First-principles data

Q: What does r2SCAN+rVV10 give for Ag3(BF4)Te (space group No. 198)?
A: The net magnetization is 0.0 μB per atom.

Task: estimate the r²SCAN result for PdGa5Al3O14 (palladium gallium aluminum oxide) (space group No. 8).
Answer: net magnetization 0.0 μB per atom

Q: What does a search for surface states (r2SCAN+rVV10) give for Cd2SiTe4 (space group No. 82)?
A: The theoretical total extent of surface states into the band gap is 0.42 eV, the theoretical band gap narrowing due to occupied surface states is 0.39 eV and the theoretical intrusion of empty surface bands into the bulk gap is 0.04 eV.

Q: What does GGA-PBEsol give for Cr5Si (chromium silicide) (space group No. 65)?
A: The volume is 11 Å³ per atom.

Task: estimate the r²SCAN result for PrNiGa intermetallic (space group No. 62).
Answer: formation energy from the elements -0.6 eV atom⁻¹

Task: estimate the r2SCANh result for Cu2Mg13O16 (copper magnesium oxide) (space group No. 12) (remark: the magnetic order is undecided).
Answer: maximum local magnetic moment 1.06 μ_B, magnetization 0.16 T and energy of the lowest non-ferromagnetic order relative to the ferromagnetic state 0.0 meV per magnetic atom

Task: estimate the r2SCAN+rVV10 result for a (001) slab of strontium fluoride iodide (space group No. 129).
Answer: ionization potential 7.0 eV

Task: estimate the revTPSS result for ordered Ta0.5Nb0.5Ru3 (space group No. 225).
Answer: calculated density 12.73 g/cm^3 and N(EF) 1.06 per eV per atom

Task: estimate the RPBE result for the (211) surface of Ni30OsSi9 (space group Cm).
Answer: E_ads(O) from RPBE 0.05 eV, E_ads(N) from RPBE -0.35 eV and nitrogen adsorption energy minus oxygen adsorption energy calculated with the RPBE functional -0.40 eV

Q: What does r²SCAN give for Ca2HfGeO6 (space group No. 14)?
A: The calculated density is 6.16 g/cm^3, the E_hull (compound itself excluded from the hull) is 28 meV/atom and the cohesive energy Ec is 6.22 eV atom⁻¹.

Q: What does r2SCAN+rVV10 give for the (10-10) surface of Na3SeS2 (space group P-62m)?
A: The surface energy per unit area is 0.5 J m-2.

Task: estimate the r2SCANh result for tungsten dinitride (space group No. 181).
Answer: formation energy from the elements -0.2 eV atom⁻¹